compound; system; functional; remark; harmonic frequency [cm⁻¹]
α-cristobalite SiO2(101) with a single-silanol density of 4.9 nm⁻²; "band of the skeletal bend at N bonded to two C and Hf (mixed with the rock of CH3 bonded to C; the highest in wavenumber of 3 such; one mode per cell) at the reacting site after the step O-H* + Hf(NEt2)4 → O-Hf(NEt2)3* + HNEt2, 1.6 nm² supercell"; rev-vdW-DF2; "such values missed their lab check in r2SCAN+rVV10; the product may have lower forms"; 554